Calculated properties

Calculations on a nanosheet of GeP (+2.25% equibiaxial in-plane strain) with DFT (LDA) (remark: without LO-TO splitting) yield an ω_max(Γ) of 367 cm^-1.